Simulation summary

Q: What does PBEsol ΔSCF on r2SCAN+rVV10 geometries give for a surface Hf atom (bonded to 5 O and 2 F, and to O of the adsorbate; 1.3 Å below the adsorbate-free surface's top heavy atom) beside intact adsorbed H2O2 on surface-fluorinated monoclinic HfO2(001) bearing 7.6 bridging fluorine atoms per square nanometer (coverage 0.95 per nm²) (remark: its lab check passed, but had no case like this; one of several forms of this termination; the surface is metastable, as it has a lower form; less sure for a transition metal in a compound)?
A: The Hf 4f7/2 core-level shift with respect to the substrate line is 0.49 eV.